Calculated properties

PBEsol on HSE06 geometries run on 2H-aluminum nitride, scandium–nitrogen complex (Sc_Al–N_i), charge +1, spin 1, about Cs symmetry, nucleus: N with 4 Al at 1.84 to 1.91 Å, 2.72 Å from the atom with the most spin, mean of 2 alike finished: isotropic ¹⁴N hfcc = 2.77 MHz, ¹⁴N dipolar HFCC A_dip (A∥ = A_iso + 2A_dip) = 1.04 MHz, quadrupolar coupling constant C_Q for nitrogen-14 = -0.50 MHz, spin density integrated over the atom's Voronoi cell = 0.037 electrons